First-principles data

Compound; Symmetry; experiment; Functional; Remark; Formation energy per atom [eV per atom]
W5MoNb4Ta2; Cm; -; SevenNet-l3i5 (machine-learned potential); -; -0.07
Al2NaKSi2; P4mm; -; PBEsol; -; -0.09
TaTiGe2; Pmmm; -; PET-OMAD-S (machine-learned potential); -; -0.29
LaAsO4; I41/amd; LaAsO4 (P21/c): formation enthalpy = -1556.9 kJ/mol, or -2.6894 eV/atom (298 K); r2SCAN; -; -2.64
CuAu; Pm-3m; CuAu (phase not stated): formation enthalpy = -4.46 kcal/mol (298.15 K); rSCAN; -; -0.05
Ti2Ni; I4/mmm; Ti2Ni (Fd-3m): formation enthalpy = -20 kcal/mol (298 K); PBEsol; -; -0.31
La2RuTe; R-3m; -; LDA; doubtful: it includes the strain energy of another functional's geometry; -0.71
BaSrSb2O4Cl2; Amm2; -; r2SCAN+rVV10; -; -2.38